DFT results

According to PBEsol on HSE06 geometries, a nearest-neighbor V_{Si}–H_{i} pair in α-quartz silicon(IV) oxide (charge +1, spin 1, about C1 symmetry, nucleus: O with 1 O at 1.21 Å, part of the defect and with the most spin) has an isotropic ¹⁷O HFCC of -11.1 MHz, an anisotropic ¹⁷O hyperfine coupling constant b (A∥ = a + 2b) of 45.3 MHz, a ¹⁷O C_Q of -8.40 MHz and a net unpaired spin inside the atomic Voronoi polyhedron of 1.009 electrons.

According to PBEsol on HSE06 geometries, an Au_{Hf} center in monoclinic hafnium(IV) oxide (charge -2, spin 1/2, about C1 symmetry, nucleus: O with 4 Hf at 2.10 to 2.29 Å, 4.47 Å from the atom with the most spin) has an isotropic ¹⁷O HFCC of -5.95 MHz, an anisotropic ¹⁷O hyperfine coupling constant b (A∥ = a + 2b) of -2.17 MHz, a ¹⁷O C_Q of -0.66 MHz and a net unpaired spin inside the atomic Voronoi polyhedron of 0.014 electrons.